Compound & Space group & Case & Theory & Remark & Result \\
\hline
rock-salt hafnium nitride & Fm$\bar{3}$m & - & PBE & - & DOS within ~0.2 eV of E$_F$ 0.307 states/eV per atom; average Fermi velocity 10.84 10⁵ m/s \\
ordered W$_{0.5}$Mo$_{0.5}$PCl & P$\bar{6}$m2 & - & PBEsol & - & DOS within ~0.2 eV of E$_F$ 0.687 states/eV per atom \\
Sr2CoMoO6 & Fm-3m & at 2 GPa & PBEsol & doubtful & DOS within ~0.2 eV of E$_F$ 0.386 states/eV per atom; spin polarisation of the electronic states near the Fermi level -90.26 %; largest atomic spin magnetic moment 2.570 μB \\
AgPbN & P6$_3$mc & constrained to the AgSnN lattice & PBEsol & doubtful & DOS within ~0.2 eV of E$_F$ 0.102 states/eV per atom \\
Ti$_2$HfCN$_2$ & Imm2 & -0.5% axial strain in the [100] direction & LDA (VWN) & - & DOS within ~0.2 eV of E$_F$ 0.361 states/eV per atom \\
Mn5FeSn2 & Amm2 & +2.4% biaxial strain in the (010) plane & PBE & - & DOS within ~0.2 eV of E$_F$ 0.907 states/eV per atom; spin polarisation of the electronic states near the Fermi level 8.96 %; largest atomic spin magnetic moment 1.847 μB; E$_{strain}$ 13.48 meV/atom; mean in-plane stress σ$_∥$ (positive = tensile) 6.322 GPa \\
NbTi$_2$O$_6$ & C222 & - & PBEsol & - & DOS within ~0.2 eV of E$_F$ 0.494 states/eV per atom; spin polarisation of the electronic states near the Fermi level 50.85 %; largest atomic spin magnetic moment 0.280 μB \\
silver selenide & Cmce & constrained to the Ag$_2$Te lattice & PBEsol & - & DOS within ~0.2 eV of E$_F$ 0.082 states/eV per atom \\
Mo$_2$Nb$_2$CN$_3$ & I4/mmm & under 10 GPa & LDA & - & DOS within ~0.2 eV of E$_F$ 0.559 states/eV per atom \\
Hf3Ti2N5 & R-3m & -2.4% biaxial strain in the (0001) plane, other dimensions held & RPBE & - & DOS within ~0.2 eV of E$_F$ 0.373 states/eV per atom \\
Nb & Im-3m & +1% biaxial strain in the (001) plane & WC & - & DOS within ~0.2 eV of E$_F$ 1.505 states/eV per atom; average Fermi velocity 5.611 10⁵ m/s \\
Ti2TaVSi4 & Pmm2 & - & MS2 & - & DOS within ~0.2 eV of E$_F$ 0.563 states/eV per atom \\